Calculated properties

[r2SCAN] scheelite-type ZrGeO₄, vanadium incorporated on the Ge sublattice, 1 of 8 replaced: lattice constant a = 4.880 Å, lattice constant c = 10.58 Å, mean distance from the doped site to its 4 nearest neighbours = 1.808 Å, change in volume per atom = 0.206 %
[BEEF-vdW] ε-InSe, Co incorporated on the In sublattice (site 2 of 2), 1 of 16 replaced: net spin moment of the cell = 1.999 μB, largest spin moment on one atom = 1.913 μB
[PBEsol] RuRhCo₂Ni [Cm]: theoretical band gap = 0.0 eV
[PBEsol] YFe₄As₂ [P4₂/mnm]: density of states within about 0.4 eV of the Fermi level = 1.058 states/eV per atom, spin polarisation near the Fermi level = -11.64 %, shear modulus (Hill average) = 83.55 GPa, Young's modulus (Hill average) = 216.8 GPa, elastic constant C11 = 272.4 GPa, elastic constant C12 = 145.6 GPa